BaAg2Te2 (space group I4/mmm) / DFT-r2SCAN / lowest zone-center optical phonon frequency (negative if imaginary) 48.06 cm-1